DFT results

W(110) (clean surface), surface W atom (bonded to 10 W, and to N of the adsorbate; 0.1 Å above the adsorbate-free surface's top heavy atom; one of 4 alike) beside the adsorbed product of the step Ti(NMe2)4 → Ti(NMe2)3* + NMe2*, adsorbed at an areal density of 0.88/nm² | PBEsol ΔSCF on r2SCAN+rVV10 geometries (remark: its lab check passed, but had no case like this; the product may have lower forms) | W 4f7/2 binding energy (referenced to the Fermi level, calibrated to one measured line) 31.27 eV | W 4f7/2 relative binding energy (substrate line set to zero) -0.12 eV